ferroelectric orthorhombic hafnium oxide, nearest-neighbor Ti_Hf–Y_Hf pair, charge 0, spin 1/2, about C1 symmetry, nucleus: Y with 7 O at 2.14 to 2.55 Å, part of the defect, 4.67 Å from the atom with the most spin by DD-PBE0 on HSE06 geometries (remark: a lower, rearranged state exists; the electron may be partly the host's own) => net unpaired spin inside the atomic Voronoi polyhedron 0.003 electrons
4H-silicon carbide in #186, point defect Ag_Si, 4H polytype, charge 0, spin 3/2, on the hexagonal site of Si, about C3v symmetry, nucleus: Si with 4 C at 1.84 to 1.89 Å, 3.11 Å from the atom with the most spin, mean of 6 alike by r2SCAN on HSE06 geometries => net unpaired spin inside the atomic Voronoi polyhedron 0.011 electrons